[TM] orthorhombic Cu2AgInCo (Cmcm) (remark: doubtful: it includes the strain energy of another functional's geometry): energy of mixing from CoAg2Cu2 and CoIn2Cu2 in the I4/mmm structure = -76.24 meV/atom